Calculated properties

Li₄SrN₂ in I4₁/amd / r2SCAN meta-GGA / pure quadrupole resonance frequency of ⁷Li 0.367 MHz / lithium-7 quadrupolar coupling 0.735 MHz
cubic antiperovskite Li₃HS / r2SCAN meta-GGA / pure quadrupole resonance frequency of ⁷Li 0.030 MHz / lithium-7 quadrupolar coupling 0.060 MHz
Li4NH in P3m1 / r2SCAN meta-GGA / pure quadrupole resonance frequency of ⁷Li 0.342 MHz / lithium-7 quadrupolar coupling 0.684 MHz